DFT results

| Formula | Symmetry | Case | Method | Result |
|---|---|---|---|---|
| chalcopyrite copper aluminum ditelluride | - | (100) in-plane biaxial strain of +3% | MACE-MPA-0+D3(BJ) (machine-learned potential) | softest optical mode frequency at q = 0 (negative if unstable) 55.24 cm^-1 |
| HgZn4SeTe4 | Cm | +1.5% biaxial strain in the (001) plane | DFT (r2SCAN) | softest optical mode frequency at q = 0 (negative if unstable) 27.97 cm^-1 |
| AgPd2Zr | #139 | - | MACE-MPA-0 (machine-learned potential) | softest optical mode frequency at q = 0 (negative if unstable) 130.9 cm^-1 |
| Al3CuP2Se2 | #115 | - | PET-OMat-S+D3(BJ) (machine-learned potential) | softest optical mode frequency at q = 0 (negative if unstable) 61.56 cm^-1 |
| Br2Se2Zr | #12 | - | rVV10 | softest optical mode frequency at q = 0 (negative if unstable) 50.34 cm^-1 |
| BiI6In2Na | #146 | - | PET-MAD-S 1.6 (machine-learned potential) | softest optical mode frequency at q = 0 (negative if unstable) 25.90 cm^-1 |
| AlBi3O | #221 | - | MACE-MPA-0 (machine-learned potential) | softest optical mode frequency at q = 0 (negative if unstable) -67.90 cm^-1 |
| HgPSb | #8 | ε_[010] = +0.8%, uniaxial | rVV10 | softest optical mode frequency at q = 0 (negative if unstable) 27.10 cm^-1 |
| Hf3Sn | #223 | - | PET-OMat-S (machine-learned potential) | softest optical mode frequency at q = 0 (negative if unstable) 68.02 cm^-1 |
| ordered InP0.5As0.375Sb0.125 | #156 | - | DFT (r2SCAN) | softest optical mode frequency at q = 0 (negative if unstable) 22.48 cm^-1 |
| CaLa2Ga3 | P4/mmm | - | BEEF-vdW | softest optical mode frequency at q = 0 (negative if unstable) 83.01 cm^-1 |
| CsKLi2Se4Zr | #3 | - | DFT-PBEsol | softest optical mode frequency at q = 0 (negative if unstable) 23.41 cm^-1; ⟨ε_∞⟩ 4.244; mean long-wavelength refractive index 2.060 |